Simulation summary

r²SCAN run on aramayoite (Ag3BiSb2S6) finished: stiffness matrix element C44 = 11.4 GPa, stiffness matrix element C55 = 10.8 GPa, stiffness matrix element C66 = 24.7 GPa, stiffness matrix element C14 = -0.5 GPa, stiffness matrix element C15 = -0.6 GPa, stiffness matrix element C16 = 0.2 GPa